Calculated properties

When the band of the skeletal bend at C bonded to three C and Ru (2 modes per cell) at the reacting site before the step O-Ru(EtCp)* + N2H4 → O-Ru(NHNH2)* + EtCpH (earlier: Ru(EtCp)(dmpd) binds at O-H and loses dmpd as Hdmpd; dmpd = 2,4-dimethylpentadienyl) on alpha-cristobalite SiO2 (101) surface carrying 4.9 × 10¹⁴ single silanols/cm² (1.6 nm² supercell) is calculated with rev-vdW-DF2 (remark: not checked against measurements), the IR band intensity per simulation cell (electric field along the surface normal) is 2.0 km/mol.